Computed values

PBEsol run on HfTaNbC3 in Imm2, (010) face, 4.5 Å film finished: mean distance to the nearest neighbour = 2.159 Å, distance between the film's outermost nuclei = 2.303 Å, shortest distance between two atoms = 2.104 Å
PBEsol run on MoTi in Pm-3m, (110) face, 6.6 Å film finished: mean distance to the nearest neighbour = 2.664 Å, distance between the film's outermost nuclei = 4.348 Å, shortest distance between two atoms = 2.650 Å